Calculated properties

compound & symmetry & system & theory & remark & computed E$_{gap}$ [eV] \\
\hline
Zr$_2$C (dizirconium carbide) & No. 164 & on the lattice of Ta2C & AM05 & - & 0.00 \\
Tl2LiAgThO4 & Cm & - & PBEsol0+SOC & - & 3.02 \\
Ga$_6$NP$_5$ & No. 25 & - & evGW0@PBEsol & - & 0.92 \\
Rh-Co-Al compound Rh$_2$CoAl$_4$ & No. 166 & - & HSE06 hybrid DFT & - & 0.00 \\
Sr$_2$LuBiO$_6$ (strontium lutetium bismuth oxide) & No. 12 & - & MS0 & - & 2.09 \\
Mg-Co-In compound Mg$_2$Co$_3$In & No. 65 & on the lattice of Mg2Rh3In & GGA-PBEsol & doubtful & 0.00 \\
ordered Sn$_{0.125}$Ge$_{0.125}$Si$_{0.75}$ & No. 6 & +0.75% shear strain between [100] and [001] & LC-ωPBE & - & 4.67 \\
Al$_3$BP$_4$ & No. 25 & - & QSGW & - & 1.96 \\